Compound; Symmetry; Theory; Result
tetragonal Cu8SrP4; I4/m, no. 87; DFT (r2SCAN); "plasma frequency 3.44 eV; rms Fermi velocity 4.80 ×10⁵ m/s; resistivity times mean free path 20.8 ×10⁻¹⁶ Ω m²; lowest plasma frequency 2.73 eV; highest plasma frequency 4.53 eV; resistivity times mean free path along best axis 12.4 ×10⁻¹⁶ Ω m²"
monoclinic Sc2MgBr6; C2/m, no. 12; r2SCAN+rVV10; net moment 0.00 μB per atom